First-principles data

Within r2SCAN+rVV10, Si(111)(2×2) + 2.6 Br/nm², adsorbed on the bare adatom–rest-atom surface (in-plane supercell area: 1.53 nm2) (remark: from a provisional projection) is found to have an ICOHP(Br-Si), mean for added Br bonded to 1 Si of -6.08 eV and an average Br–Si ICOBI of added Br atoms coordinated to 1 Si of 0.89.